GGA-PBEsol gives Cs2ZnF5 (P4/mmm, tetragonal) (remark: doubtful: the average over energy may be far from the value at the Fermi level itself, and can even change the other way) a DOS near E_F (about ±0.4 eV) of 0.586 states/eV per atom.